First-principles data

Compound, Space group, System, Theory, Result
iridarsenite (As2Ir), P2_1/c, -, PBE0, calculated direct band gap 2.23 eV
Cs2PdSe8, I41/acd, on the r2SCAN+rVV10 structure, HSE06 with spin-orbit coupling, calculated direct band gap 2.04 eV
B1 BaS, -, -, r2SCAN0, isotropic shear modulus 26.9 GPa; polycrystalline Young's modulus E 67.6 GPa; isotropic transverse contraction ratio 0.256; elastic stiffness c11 102 GPa; elastic stiffness c12 18.2 GPa; elastic stiffness c13 18.2 GPa
CrP4, C2/c, -, revPBE+D3, local spin moment on Cr 0.00 μ_B